## amorphous Al2O3 between Mo(110) electrodes, model's only Mo atom bonded to nine Mo and two O in the electrode in a stack
PBEsol on r²SCAN geometries results
remark: atoms' shifts narrowly missed their lab check; one small model of the interface; the stack has a lower, rebuilt form
initial-state Mo 3d core-level shift relative to the average line inside the electrode: 0.17 eV

## Mo(110)–monoclinic HfO₂(010)–Mo(110) junction with O added at an areal density of 5.6 nm⁻², model's only Mo atom bonded to ten Mo and one Hf in the electrode in a stack
PBEsol on r²SCAN geometries results
remark: atoms' shifts narrowly missed their lab check; one small model of the interface
initial-state Mo 3d core-level shift relative to the average line inside the electrode: -0.24 eV